Within r²SCAN+rVV10, Hf(NO3)4 adsorbed on a full inhibitor layer of butanethiol (bound by BuSH → C4H9S* + ½ H2; 5.7 per nm²), less one molecule per cell, on clean ruthenium (0001) surface (1.57 nm² cell) (remark: the adsorbed precursor is ionized, so this holds only at about one per cell) is found to have a nearest-neighbor distance from the molecule's O to inhibitor H of 2.43 Å, a z-position of the precursor Hf relative to the top heavy atom of the undisturbed layer of 2.0 Å and a net Bader charge on the adsorbed molecule of -0.49 e.

Within r²SCAN+rVV10, Mo(CO)6 adsorbed on a full inhibitor layer of methanethiol (bound by MeSH → CH3S* + ½ H2; 8.1 per nm²) on clean tungsten (110) surface (1.48 nm² cell) is found to have a nearest-neighbor distance from the molecule's O to inhibitor H of 2.64 Å, a z-position of the precursor Mo relative to the top heavy atom of the undisturbed layer of 4.2 Å and a net Bader charge on the adsorbed molecule of -0.12 e.

Within r²SCAN+rVV10, Mo(CO)6 adsorbed on a full inhibitor layer of butylamine (bound by BuNH2 → C4H10N* + ½ H2; 5.9 per nm²), less one molecule per cell, on bare Mo(110) (1.54 nm² cell) (remark: it binds more strongly between the inhibitors; its electronic state is in doubt) is found to have a nearest-neighbor distance from the molecule's O to inhibitor H of 2.58 Å, a z-position of the precursor Mo relative to the top heavy atom of the undisturbed layer of 2.1 Å and a net Bader charge on the adsorbed molecule of -0.07 e.

Tricarbonyl(trimethylenemethane)ruthenium adsorbed on a full inhibitor layer of butyltrihydroxysilane (bound by Si(nBu)(OH)3 → SiC4H11O3* + H*; 2.8 per nm²) on methyl-functionalized amorphous SiO2 (model of SiOCH) with 2.8 Si-CH3/nm² and 1.4 OH/nm² (1.45 nm² cell) was studied in r²SCAN+rVV10 (remark: one patch of a glass that a learned potential made; the slab may have a lower form), where its nearest-neighbor distance from the molecule's O to inhibitor H equals 2.60 Å, its z-position of the precursor Ru relative to the top heavy atom of the undisturbed layer equals 0.4 Å and its net Bader charge on the adsorbed molecule equals -0.01 e.

Tricarbonyl(trimethylenemethane)ruthenium adsorbed on a full inhibitor layer of butylamine (bound by BuNH2 → C4H10N* + ½ H2; 6.1 per nm²), less one molecule per cell, on clean copper (111) surface (1.48 nm² cell) was studied in r²SCAN+rVV10, where its nearest-neighbor distance from the molecule's O to inhibitor H equals 2.66 Å, its z-position of the precursor Ru relative to the top heavy atom of the undisturbed layer equals 2.0 Å and its net Bader charge on the adsorbed molecule equals -0.01 e.

Methoxo(methyl)bis(methylcyclopentadienyl)hafnium adsorbed on a full inhibitor layer of acetic acid (bound by AcOH + OH* → C2H3O2* + H2O; 6.7 per nm²) on amorphous HfO2 with 6.7 OH/nm² (1.19 nm² cell) was studied in r²SCAN+rVV10 (remark: one patch of a glass that a learned potential made), where its nearest-neighbor distance from the molecule's O to inhibitor H equals 2.32 Å, its z-position of the precursor Hf relative to the top heavy atom of the undisturbed layer equals 1.8 Å and its net Bader charge on the adsorbed molecule equals 0.02 e.

Mo(CO)6 adsorbed on a full inhibitor layer of butylphosphonic acid (bound by BuPO3H2 + OH* → PC4H10O3* + H2O; 5.4 per nm²), less one molecule per cell, on amorphous Al2O3 with 7.2 OH per nm² (1.11 nm² cell) was studied in r²SCAN+rVV10 (remark: one patch of a glass that a learned potential made; the reference layer relaxed to a lower form; the slab has a lower form), where its nearest-neighbor distance from the molecule's O to inhibitor H equals 2.39 Å, its z-position of the precursor Mo relative to the top heavy atom of the undisturbed layer equals 0.1 Å and its net Bader charge on the adsorbed molecule equals -0.03 e.

Within r²SCAN+rVV10, MoO2Cl2 adsorbed on a full inhibitor layer of 2,2,6,6-tetramethyl-3,5-heptanedione (enol) (bound by Hthd + NH2* → C11H19O2* + NH3; 1.7 per nm²) on amorphous Si3N4 with 4.3 NH2 and 4.3 NH per nm² (1.16 nm² cell) (remark: one patch of a glass that a learned potential made; the slab has a lower form) is found to have a nearest-neighbor distance from the molecule's O to inhibitor H of 2.54 Å, a z-position of the precursor Mo relative to the top heavy atom of the undisturbed layer of 1.4 Å and a net Bader charge on the adsorbed molecule of -0.07 e.